First-principles data

crystal; space group; system; observed; theory; remark; result
InLa2O6Sc; No. 14; -; -; SevenNet-0 (machine-learned potential); -; E_f -3.07 eV per atom
K2O7Pb2Si2; No. 147; (10-10) facet, 5.0 Å thick; -; HSE06+D3(BJ); -; calculated lowest direct band-gap energy E_dir 4.352 eV
rock-salt NZr; -; (001) facet, 13.8 Å thick; -; rVV10; doubtful: it includes the strain energy of another functional's geometry; surface energy per unit area 1.65 J/m^2
Nb; Im-3m; (111) surface, 7.5 Å film; Nb (Im-3m): mean surface energy 2.1 J/m² (high temperature, printed temperature unit doubtful); EAM (force field); -; surface energy per unit area 2.47 J/m^2
trigonal Se; No. 154; neutral hydrogen in an interstitial position, 27-site supercell; -; PBE+D3(BJ); doubtful: it relaxed to a cell whose proportions differ from the given one's by over 8%; "net spin magnetic moment per cell 0.333 μB; max. atomic spin moment ms 0.078 μB"
NbMoSe3Te; P3m1; -; -; r2SCAN+D3(BJ); -; density of states N(E) averaged over approximately EF ± 0.4 eV 0.428 states/eV per atom
Hf2CoNi3Si4; Cm; (010) surface, 3.7 Å film; -; r2SCAN; doubtful: the cells may differ in a second way, such as a distortion that only some of them made, so their differences needn't come from the stated change; D(EF) 0.468 states/eV per atom
O4RuTi; No. 65; -; -; AM05; -; magnetization M 0.17 Bohr magnetons per atom
LiCu3; I4/mmm; (100) surface, 9.1 Å film; -; PBEsol+D3(BJ); doubtful; density of states N(E) averaged over approximately EF ± 0.2 eV 0.273 states/eV per atom
GeSi2; No. 12; gallium-on-germanium substitution, doped with 25% gallium; -; BLYP; -; "calculated largest gap near EF 0.441 eV; calculated energy separation between the highest filled and lowest empty states 0.000 eV"
Au5CuSn6; No. 164; neutral tin vacancy (site 3 of 3), 36-site supercell; -; PBEsol; -; "mean radial displacement of the defect's first coordination shell (positive outward) 0.015 angstrom; largest displacement of a host atom 0.076 angstrom"
CdS; P63/mmc; (11-20) surface, 11.5 Å film; CdS (P63mc): ionisation energy 7.21 eV; PBE; -; valence band maximum below the vacuum level 6.19 eV
O3SiZn; No. 155; neutral silicon vacancy, 40-site supercell; -; PBEsol+D3; doubtful: the moment doesn't fit the electron count, so bands are partly filled on this k-mesh; "net spin magnetic moment per cell 1.873 μB; max. atomic spin moment ms 0.278 μB"
Fe3Al; Fm-3m; (110) surface, 4.0 Å film; -; r2SCAN; -; "density of states N(E) averaged over approximately EF ± 0.2 eV 0.786 states/eV per atom; spin polarisation near the Fermi level -40.32 %; max. atomic spin moment ms 2.704 μB"
PtCuAl4; R-3m; (11-20) surface, 4.1 Å film; -; optB88-vdW; doubtful: it includes the strain energy of another functional's geometry; surface energy per unit area 1.41 J/m^2
HfSeTe; P3m1; -; -; r2SCAN; -; density of states N(E) averaged over approximately EF ± 0.2 eV 0.138 states/eV per atom
LiZnPS4; I-4; (100) surface, 8.6 Å film; -; HSE06@PBE; -; valence band maximum below the vacuum level 7.01 eV
ordered Si0.5Ge0.25Sn0.25; No. 160; (11-20) facet, H-capped slab of thickness 8.2 Å; -; PBEsol; -; "z_max − z_min of the non-H nuclei in the slab 6.306 angstrom; smallest separation between two non-hydrogen atoms 2.343 angstrom"
MnAlGe; -; (001) film, about 12 Å thick, with Mg for the outermost Al; -; PBE; -; "density of states N(E) averaged over approximately EF ± 0.2 eV 0.399 states/eV per atom; spin polarisation near the Fermi level 12.67 %; max. atomic spin moment ms 1.950 μB"
ordered W0.5Mo0.5Se2; No. 51; iodine-on-selenium substitution (next to 2 Mo and 1 W), sublattice concentration 1/16; -; PBE+D3(BJ); -; substitution energy 1.46 eV
SSeSn; No. 6; free-standing 2D crystal, layer count 2; -; PBE+D3(BJ); -; directionally averaged hole effective mass (harmonic mean) 0.342 mₑ
AlNiRuTi; No. 99; -; -; PET-OMat-S (machine-learned potential); -; E_f -0.66 eV per atom
rhombohedral Al4C3; No. 166; neutral interstitial aluminum, 28-site supercell; -; PBEsol; -; largest displacement of a host atom 0.538 angstrom
Ag2PbO2; C2/c; N substituting for O, 12.5% N; -; PW91; doubtful: the moment doesn't fit the electron count, so bands are partly filled on this k-mesh; "net spin magnetic moment per cell 0.804 μB; max. atomic spin moment ms 0.378 μB"